Computed values

| compound | case | method | remark | lowest formation energy plus long-range migration barrier (charge +1) [eV] |
|---|---|---|---|---|
| interstitial H in amorphous In-Ga-Mg-O with an In:Ga:Mg atomic ratio of 1:1:1 | 154-atom supercell, sample 1, EF at the CBM, referenced to ½H₂ | HISS | a learned potential made the glass; the activation energy is too high, to judge by measurements on In-Ga-Zn oxides; corrected for the glass's own relaxation | 1.00 |